r2SCAN ΔSCF gives a Zn atom (neighbours O at 1.92, 1.95, 2.15 and 2.24 Å; H at 1.91 Å; nearest metal In at 2.76 Å; 1.9 Å from the defect) at an O vacancy holding one H (charge +1; as H on metal; the missing O was bonded to 3 In and 1 Zn; nearest metals Zn at 1.9 Å, In at 2.1 Å, In at 2.2 Å, In at 2.4 Å and In at 3.6 Å) in amorphous In-Ga-Zn oxide (In:Ga:Zn = 4:1:1) (remark: not checked against measurements; a learned potential made the glass; without the cell's charged background, about 0.2 eV higher per unit of positive charge) a core-level Zn 2p binding-energy shift (relative to its element's mean in the defect-free film) of 0.66 eV.

r2SCAN-D4//ωB97X-D3(BJ) predicts that the gas-phase dissociative electron attachment e⁻ + SiEt(NMe2)3 → SiEt(NMe2)2⁻ + NMe2 (remark: not checked against measurements) has a thermochemical threshold energy at 0 K of 2.94 eV.

HISS + one-dimensional multiphonon theory with HSE06 coupling predicts that the Sn_Ge-H_i complex in diamond-cubic germanium (space group Fd-3m) (net spin 1 μB at charge 0 and 0 μB at charge -1) (remark: one charge is never the lowest (negative U); other routes probably dominate; such values missed their lab check badly, and real capture can be far faster) has a direct multiphonon capture cross-section at 300 K (electron capture at charge 0) of 1.8e-22 cm².

r²SCAN predicts that a C_i center in beta-gallium oxide (space group C2/m) (net spin 1 μB at charge +1 and 0 μB at charge 0, in a metastable form at charge +1) (remark: one charge is never the lowest (negative U); the host also self-traps holes; from an extrapolated curve; such barriers missed their lab check, and real ones can be far lower) has a classical capture barrier from the configuration-coordinate curves (hole capture at charge 0) of 0.27 eV.

r2SCAN on HSE06 geometries gives Mn on Zn's site in wurtzite ZnO (space group P63mc) (charge +1, spin 2, about Cs symmetry, nucleus: Mn with 4 O at 1.88 to 1.94 Å, part of the defect and with the most spin) a net spin on the atom (in its Voronoi cell) of 3.701 electrons.

r2SCAN+rVV10 gives epitaxial Zn strained to the in-plane lattice of Ag(110) (remark: this method missed its lab check on wetting; two layers have merged into one denser, buckled layer) an energy per atom to add monolayer 2 from the unstrained bulk metal of 0.07 eV and an energy per atom to add monolayer 3 from the unstrained bulk metal of -0.20 eV.

scalar-relativistic Hartree-Fock predicts that the H–Si pair (neutral atoms, isolated) (lowest electronic state found, spin-unrestricted) (remark: unlike r2SCAN's) has a net number of unpaired spins (0.6 Å apart) of 3.

unimolecular rate theory on ωB97M(2)//PBE0-D3(BJ) gives gaseous CH3I (10 Pa in 100 Pa of N2) (remark: the same calculation in ωB97M-V missed its lab check on main-group rates) a log10 of an upper bound on the total one-step unimolecular decomposition rate in s⁻¹ (100 °C) of -20.6, a log10 of an upper bound on the total one-step unimolecular decomposition rate in s⁻¹ (200 °C) of -13.9, a log10 of an upper bound on the total one-step unimolecular decomposition rate in s⁻¹ (300 °C) of -9.5, a log10 of an upper bound on the total one-step unimolecular decomposition rate in s⁻¹ (400 °C) of -6.4 and a temperature at which an upper bound on the total one-step unimolecular decomposition rate reaches 0.01 s⁻¹ of 635 °C.

r2SCAN+rVV10 predicts that the reaction Ru(EtCp)2 → C14H17Ru* + H* (by C-H scission; Ru(EtCp)2 = bis(ethylcyclopentadienyl)ruthenium) at a full inhibitor layer of 3-hexyne (bound by hexyne → C6H9* + ½ H2; 3.3 per nm²) on clean Mo(110) (1.54 nm² cell) (remark: an unconfirmed saddle; the inhibitors move aside, over an unknown barrier) has a Bader charge of the reacting C atom at the transition state of -0.27 e and a Bader charge of the reacting H atom at the transition state of -0.21 e.

r²SCAN predicts that an O vacancy near the interface of orthorhombic Hf0.5Zr0.5O2(100) on amorphous SiO2 (5.7 Å into the orthorhombic Hf0.5Zr0.5O2 from interface 2, at a site bonded to 2 Hf + 1 Zr, Fermi level at the VBM of orthorhombic Hf0.5Zr0.5O2, against O2 molecules) (remark: one site in one model; not checked against measurements) has a formation energy (charge 0) of 6.67 eV, a formation energy (charge -1) of 10.87 eV and a formation energy (charge -2) of 15.01 eV.

r2SCAN+rVV10 gives the etch step *WOCl3 + *Cl → WOCl4(g) (the W is an adatom, and takes Cl from the terrace) on W(110) with 3.5 Cl per nm² on its terrace (1.13 nm² cell) (remark: not checked against measurements; its electronic state is in doubt; the initial surface has a lower form) a reaction energy (to the adsorbed product in its lowest form found) of 0.81 eV.

r²SCAN gives an O atom (of a hydroxyl; neighbours Ga at 1.90 Å (which has 4 O), In at 2.25 Å (6 O); H at 0.988 Å; 0.99 Å from the defect) at interstitial H (charge -1; as a hydroxyl; nearest metals Ga at 2.4 Å, In at 2.6 Å, Ga at 2.7 Å, Zn at 2.8 Å and In at 3.3 Å) in InGaZnO4 in the amorphous phase (remark: such values missed their lab check; a learned potential made the glass; it may ionize in a larger cell; metals trap two of the electrons, and in HSE06 such forms are almost never as stable as charge +1) a quadrupole coupling C_Q of ¹⁷O of 6.39 MHz and a field-gradient asymmetry η of 0.74.